At the r2SCAN level, Y₁₄N₉S₅ (space group R3̄m, rhombohedral) shows a width of the clear window above the lowest plasmon of 0.00 eV, a width of the hyperbolic range of photon energy of 0.18 eV, a chroma C* of 17, a lightness L* of 40, a redness a* of 16 and a yellowness b* of -7.
According to r2SCAN, LiSc₃O₃N (space group Pm3̄m, cubic) has a width of the clear window above the lowest plasmon of 1.87 eV, a width of the hyperbolic range of photon energy of 0.00 eV, a chroma C* of 70, a lightness L* of 57, a redness a* of 25 and a yellowness b* of 66.
At the r2SCAN level, CaY2S3 (space group C2/m) shows a width of the clear window above the lowest plasmon of 1.42 eV, a width of the hyperbolic range of photon energy of 0.00 eV, a chroma C* of 82, a lightness L* of 78, a redness a* of 6 and a yellowness b* of 82.
According to r2SCAN, Li2Cu5S5 (space group R3m) has a width of the clear window above the lowest plasmon of 0.16 eV, a width of the hyperbolic range of photon energy of 0.00 eV, a chroma C* of 26, a lightness L* of 37, a redness a* of 26 and a yellowness b* of -4.
According to r2SCAN, 2H-tantalum disulfide has a width of the clear window above the lowest plasmon of 0.74 eV, a width of the hyperbolic range of photon energy of 0.66 eV, a chroma C* of 9, a lightness L* of 55, a redness a* of 3 and a yellowness b* of -8.
According to r²SCAN+rVV10, KBa₂Ag₃Te₆ (space group Immm, orthorhombic) has a width of the clear window above the lowest plasmon of 0.00 eV, a width of the hyperbolic range of photon energy of 1.57 eV, a chroma C* of 16, a lightness L* of 49, a redness a* of 11 and a yellowness b* of -12.
According to r2SCAN, Ba₇O₆ (space group I4/mmm, tetragonal) has a width of the clear window above the lowest plasmon of 0.02 eV, a width of the hyperbolic range of photon energy of 0.00 eV, a chroma C* of 9, a lightness L* of 36, a redness a* of 9 and a yellowness b* of 0.0.
According to r2SCAN, Li₂Hf₃N₄ (space group R3̄m, rhombohedral) has a width of the clear window above the lowest plasmon of 0.22 eV, a width of the hyperbolic range of photon energy of 0.95 eV, a chroma C* of 27, a lightness L* of 73, a redness a* of 11 and a yellowness b* of 25.
At the r2SCAN level, MgScS₂ (space group Fd3̄m, cubic) shows a width of the clear window above the lowest plasmon of 0.00 eV, a width of the hyperbolic range of photon energy of 0.00 eV, a chroma C* of 14, a lightness L* of 34, a redness a* of 4 and a yellowness b* of -14.
At the r2SCAN level, Ca₃Sc₄O₈ (space group Cmcm, orthorhombic) shows a width of the clear window above the lowest plasmon of 3.13 eV, a width of the hyperbolic range of photon energy of 0.63 eV, a chroma C* of 50, a lightness L* of 32, a redness a* of 49 and a yellowness b* of 13.
According to r2SCAN, Cu₂In₅O₄Cl₄ (space group Pmmn, orthorhombic) has a width of the clear window above the lowest plasmon of 0.00 eV, a width of the hyperbolic range of photon energy of 0.89 eV, a chroma C* of 16, a lightness L* of 51, a redness a* of 7 and a yellowness b* of 14.
According to r2SCAN, Ge4NbWN8 (space group Pmma) has a width of the clear window above the lowest plasmon of 1.51 eV, a width of the hyperbolic range of photon energy of 0.32 eV, a chroma C* of 3, a lightness L* of 55, a redness a* of 2 and a yellowness b* of -2.
According to r2SCAN, Ga4ON3 (space group P-43m) has a width of the clear window above the lowest plasmon of 2.87 eV, a width of the hyperbolic range of photon energy of 0.00 eV, a chroma C* of 52, a lightness L* of 24, a redness a* of 50 and a yellowness b* of -13.
At the r2SCAN level, NH4Ga3F9 (space group P63mc) shows a width of the clear window above the lowest plasmon of 6.55 eV, a width of the hyperbolic range of photon energy of 0.00 eV, a chroma C* of 103, a lightness L* of 60, a redness a* of 42 and a yellowness b* of 94.
At the r2SCAN level, SrLa2Bi2O2 (space group I4/mmm) shows a width of the clear window above the lowest plasmon of 0.42 eV, a width of the hyperbolic range of photon energy of 1.86 eV, a chroma C* of 37, a lightness L* of 63, a redness a* of 35 and a yellowness b* of 13.
At the r2SCAN level, titanium(III) oxyfluoride (space group P4/mmm, tetragonal) shows a width of the clear window above the lowest plasmon of 1.99 eV, a width of the hyperbolic range of photon energy of 0.71 eV, a chroma C* of 31, a lightness L* of 75, a redness a* of 3 and a yellowness b* of 31.
At the r2SCAN level, Li₃Au₂Sn₂ (space group P4̄m2, tetragonal) shows a width of the clear window above the lowest plasmon of 0.00 eV, a width of the hyperbolic range of photon energy of 0.00 eV, a chroma C* of 46, a lightness L* of 91, a redness a* of -11 and a yellowness b* of 44.
According to r2SCAN, CaLu4Hf3N8 (space group R-3m) has a width of the clear window above the lowest plasmon of 0.66 eV, a width of the hyperbolic range of photon energy of 0.00 eV, a chroma C* of 28, a lightness L* of 35, a redness a* of -3 and a yellowness b* of -28.
According to r²SCAN+rVV10, In4Se2S3 (space group C2/m) has a width of the clear window above the lowest plasmon of 0.57 eV, a width of the hyperbolic range of photon energy of 0.00 eV, a chroma C* of 17, a lightness L* of 51, a redness a* of -5 and a yellowness b* of -16.
According to r2SCAN, Mg₁₂GaP₃N₄ (space group P4/mmm, tetragonal) has a width of the clear window above the lowest plasmon of 0.00 eV, a width of the hyperbolic range of photon energy of 0.37 eV, a chroma C* of 5, a lightness L* of 59, a redness a* of -1 and a yellowness b* of -5.
According to r2SCAN, Na₂LiAu₂Sn₂ (space group P4̄m2, tetragonal) has a width of the clear window above the lowest plasmon of 0.00 eV, a width of the hyperbolic range of photon energy of 0.00 eV, a chroma C* of 51, a lightness L* of 81, a redness a* of 5 and a yellowness b* of 51.
At the r2SCAN level, Er₂BiThO₄ (space group P4/mmm, tetragonal) shows a width of the clear window above the lowest plasmon of 0.78 eV, a width of the hyperbolic range of photon energy of 1.69 eV, a chroma C* of 39, a lightness L* of 44, a redness a* of 39 and a yellowness b* of -3.
According to r²SCAN+rVV10, Na₂TaN₂ (space group R3̄m, rhombohedral) has a width of the clear window above the lowest plasmon of 0.00 eV, a width of the hyperbolic range of photon energy of 0.50 eV, a chroma C* of 13, a lightness L* of 52, a redness a* of -6 and a yellowness b* of -11.
At the r²SCAN+rVV10 level, LuMg₂S₃ (space group P3̄m1, trigonal) shows a width of the clear window above the lowest plasmon of 0.00 eV, a width of the hyperbolic range of photon energy of 0.88 eV, a chroma C* of 21, a lightness L* of 43, a redness a* of 20 and a yellowness b* of -6.
At the r2SCAN level, Mg₄Ti₂O₅N (space group P3̄m1, trigonal) shows a width of the clear window above the lowest plasmon of 0.00 eV, a width of the hyperbolic range of photon energy of 1.11 eV, a chroma C* of 26, a lightness L* of 69, a redness a* of 1 and a yellowness b* of 26.
According to r2SCAN, LiTiO₂ (space group I4₁/amd, tetragonal) has a width of the clear window above the lowest plasmon of 2.32 eV, a chroma C* of 63, a lightness L* of 78, a redness a* of 3, a yellowness b* of 63 and a least plasma energy over polarisations of 1.75 eV.
At the r²SCAN+rVV10 level, SrCuAsF (space group P4/nmm, tetragonal) shows a width of the clear window above the lowest plasmon of 0.51 eV, a width of the hyperbolic range of photon energy of 1.37 eV, a chroma C* of 15, a lightness L* of 49, a redness a* of -13 and a yellowness b* of -7.
According to r2SCAN, LiHf₃N₄ (space group Pm3̄m, cubic) has a width of the clear window above the lowest plasmon of 0.75 eV, a width of the hyperbolic range of photon energy of 0.00 eV, a chroma C* of 28, a lightness L* of 35, a redness a* of -2 and a yellowness b* of -28.
At the r2SCAN level, ZnSc₈Ti₉N₁₈ (space group R3m, rhombohedral) shows a width of the clear window above the lowest plasmon of 0.00 eV, a width of the hyperbolic range of photon energy of 0.00 eV, a chroma C* of 7, a lightness L* of 51, a redness a* of -4 and a yellowness b* of -6.
At the r²SCAN+rVV10 level, YMnTe₄ (space group P4/nmm, tetragonal) shows a width of the clear window above the lowest plasmon of 0.00 eV, a width of the hyperbolic range of photon energy of 1.66 eV, a chroma C* of 21, a lightness L* of 56, a redness a* of 17 and a yellowness b* of -12.
At the r2SCAN level, PdAlO2 (space group R-3m) shows a width of the clear window above the lowest plasmon of 0.32 eV, a width of the hyperbolic range of photon energy of 1.05 eV, a chroma C* of 6, a lightness L* of 61, a redness a* of 6 and a yellowness b* of -1.
According to r2SCAN, Tm₅Mg₂S₈ (space group I4/mmm, tetragonal) has a width of the clear window above the lowest plasmon of 1.66 eV, a width of the hyperbolic range of photon energy of 0.02 eV, a chroma C* of 36, a lightness L* of 36, a redness a* of 36 and a yellowness b* of 3.